Formula & Symmetry & System & Method & Remark & Surface energy [J/m²] \\
\hline
NpAs & Fm-3m & (001) surface, 11.4 Å film & DFT-LDA & doubtful: it includes the strain energy of another functional's geometry & 1.19 \\
Sn4BiTe5 & I4/m & (110) surface, 14.1 Å film & r²SCAN+SOC & doubtful: it includes the strain energy of another functional's geometry & 0.25 \\
InAl3As2Sb2 & R3m & (11-20) surface, 8.5 Å film & DFT-LDA & doubtful: it includes the strain energy of another functional's geometry & 0.69 \\
silver cobalt fluoride (AgCoF4) & #65 & (010) slab, 7.2-Å-thick slab & r²SCAN+rVV10 & not the ground state; doubtful: it includes the strain energy of another functional's geometry & 0.31 \\
intermetallic Pd6Au5Ag & #10 & (001) slab, 20.6-Å-thick slab & r²SCAN & - & 1.19 \\
FePtPdNi & I-4m2 & (100) surface, 3.8 Å film & EAM (force field) & - & 2.14 \\
La4AgAl & P4/mmm & (110) surface, 8.2 Å film & r²SCAN & - & 0.75 \\
intermetallic Ti3Ni5 & #123 & (110) slab, 10.8-Å-thick slab & GGA-PBEsol & - & 2.06 \\
intermetallic Ag8Cu & #2 & (001) slab, 12.2-Å-thick slab & r²SCAN & - & 1.07 \\
scandium titanium oxide (ScTiO) & #129 & (110) slab, 4.4-Å-thick slab & SevenNet-l3i5 (machine-learned potential) & - & 0.65 \\
intermetallic Sc4PtCu2Al & #166 & (11-20) slab, 4.6-Å-thick slab & GGA-PBEsol & - & 1.39 \\
LiI & Fm-3m & (110) surface, 6.3 Å film & LDA (VWN) & doubtful: it includes the strain energy of another functional's geometry & 0.33 \\
niobium boride (Nb2B3) & #63 & (001) slab, 7.8-Å-thick slab & PET-OMat-S (machine-learned potential) & - & 3.08 \\
intermetallic Ti4Mo & #87 & (100) slab, 3.6-Å-thick slab & MS1 & doubtful: it includes the strain energy of another functional's geometry & 2.35 \\
W2CoNi & C2/m & (010) surface, 8.3 Å film & HISS & doubtful: it includes the strain energy of another functional's geometry & 2.71 \\
SnGeBi2Se5 & #8 & (010) slab, 11.6-Å-thick slab & optB86b-vdW & doubtful: it includes the strain energy of another functional's geometry & 0.33 \\